DFT results

crystal, space group, method, γ_surf [J/m²]
hexagonal Os3 W1 (10-13), P63/mmc, r²SCAN, 3.4